Crystal  Space group  Case  Functional  Remark  ΔE_sub [eV]
TiRuP  #157  sulfur replacing phosphorus (S_{P}) (next to 6 Ru and 3 Ti), on 1 of 9 sublattice sites  r²SCAN  -  1.1
chalcopyrite copper aluminum ditelluride  -  zinc replacing copper (Zn_{Cu}), on 1 of 8 sublattice sites  PBEsol  -  0.8
Pt2Te3  #166  antimony replacing platinum (Sb_{Pt}) (next to 3 Pt and 3 Te), on 1 of 16 sublattice sites  LDA  doubtful: it includes the strain energy of another functional's geometry  1.2
CaAu8Al4  #12  silicon replacing aluminum (Si_{Al}), on 1 of 8 sublattice sites  HSE06  -  1.2
1T-niobium diselenide  -  zinc replacing niobium (Zn_{Nb}), on 1 of 9 sublattice sites  r²SCAN  doubtful: it includes the strain energy of another functional's geometry  2.2
Zr4SiC2  #63  chlorine replacing carbon (Cl_{C}), on 1 of 8 sublattice sites  PBEsol  doubtful: it relaxed to a cell whose proportions differ from the given one's by over 8%  -0.1
Mg2LaZn3  #191  nickel replacing zinc (Ni_{Zn}), on 1 of 18 sublattice sites  MACE-MPA-0 (machine-learned potential)  -  0.2
Mg4Zn3  P6/mmm  In substituting for Mg (14-fold site), 1 in 24  r²SCAN  -  0.2
CsRb4Br5  Immm  K substituting for Rb (site 2 of 2), 1 in 12  HSE06  doubtful: it includes the strain energy of another functional's geometry  0.1
Ir2Co3  #139  nickel replacing iridium (Ni_{Ir}), on 1 of 10 sublattice sites  PBEsol  -  -0.1
Ca3GaO  Pm-3m  Si substituting for Ga, 1 in 7  PBEsol  -  -0.5
In3Al2As4Sb  #5  magnesium replacing aluminum (Mg_{Al}) (next to 4 As), on 1 of 6 sublattice sites  LDA  doubtful: it includes the strain energy of another functional's geometry  0.4
MgIrZn2  I4/mmm  Ru substituting for Ir, 1 in 9  HSE06  -  0.9
UNi4Zn  #216  lutetium replacing uranium (Lu_{U}), on 1 of 4 sublattice sites  PBEsol+SOC  -  -0.9
Bi2Te3-type In2Te3  R-3m  Sb substituting for In, 1 in 14  HSE06+D3(BJ)  -  0.3
Sc2InGaN4  Pmmm  C substituting for N (next to 2 Ga and 4 Sc), 1 in 16  PET-OMat-S (machine-learned potential)  -  3.4
palladium silicide  #157  tungsten replacing palladium (W_{Pd}) (4-fold site), on 1 of 18 sublattice sites  PET-MAD-S 1.6 (machine-learned potential)  -  2.6
ZrPdSi  Pnma  Mn substituting for Pd, 1 in 8  HSE06  doubtful: it includes the strain energy of another functional's geometry  1.5
Co2AuSi4  #166  silver replacing gold (Ag_{Au}), on 1 of 4 sublattice sites  vdW-DF3-opt2  doubtful: it includes the strain energy of another functional's geometry  0.6
PdCo3SiGe3  #8  indium replacing palladium (In_{Pd}), on 1 of 4 sublattice sites  PET-OMat-S (machine-learned potential)  -  1.9
Pb7S3Se4  #8  tellurium replacing selenium (Te_{Se}) (site 1 of 4), on 1 of 12 sublattice sites  r²SCAN  -  0.5
β-MoSi2  P6222  Be substituting for Si, 1 in 18  r2SCAN+D3(BJ)-ATM  -  0.0
wolframite-type scandium tantalate  -  arsenic replacing oxygen (As_{O}) (next to 2 Sc and 1 Ta), on 1 of 16 sublattice sites  PBEsol  -  8.0
M-type LuTaO4  C2/c  Mn substituting for Lu, 1 in 4  BLYP  doubtful: it includes the strain energy of another functional's geometry  6.4
La2RuNi3  R-3m  Zr substituting for La, 1 in 8  r²SCAN  -  -0.1
CuFeCoGe2  #13  gold replacing copper (Au_{Cu}), on 1 of 6 sublattice sites  r²SCAN  -  0.7
Au4Ag3Bi  Pmma  Cd substituting for Au (site 1 of 2), 1 in 16  PBEsol  -  -0.1
ZrIn2Al  #139  gallium replacing aluminum (Ga_{Al}), on 1 of 9 sublattice sites  vdW-DF  doubtful: it includes the strain energy of another functional's geometry  -0.1
Cu3AsS4  #215  scandium replacing copper (Sc_{Cu}), on 1 of 12 sublattice sites  PET-OMat-S (machine-learned potential)  -  -2.9
Cd5S3Se2  #5  copper replacing cadmium (Cu_{Cd}) (site 1 of 3), on 1 of 15 sublattice sites  r2SCAN+D3(BJ)  -  1.8
In3B3P5As  #156  cadmium replacing indium (Cd_{In}) (site 2 of 3), on 1 of 9 sublattice sites  LDA  doubtful: it includes the strain energy of another functional's geometry  -0.1
Zr3RuRh2  #123  manganese replacing ruthenium (Mn_{Ru}), on 1 of 4 sublattice sites  r²SCAN  -  1.3